tetradymite (Bi2Te2S) (space group R-3m) by r²SCAN+rVV10 → rms vibrational amplitude of bismuth along a single axis at T = 298 K 0.117 Å, rms vibrational amplitude of tellurium along a single axis at T = 298 K 0.110 Å, rms vibrational amplitude of sulfur along a single axis at T = 298 K 0.113 Å